| compound | functional | smallest cross-interface atomic separation [Å] | interfacial dipole shift [eV] |
|---|---|---|---|
| Pm-3m ZrRu(110) on F-43m AlSb(110) | r²SCAN+rVV10 | 2.38 | 0.04 |
| orthorhombic Cr3C2 (001)/tetragonal BaWO4 (001) interface | r²SCAN+rVV10 | 1.97 | 1.28 |
| W (110) (Im-3m)/orthorhombic Sr2Ta2O7 (010) interface | r²SCAN+rVV10 | 2.07 | 1.63 |
| monoclinic Ni5Ge3 (100)/cubic AlSb (110) interface | r²SCAN+rVV10 | 2.34 | 0.43 |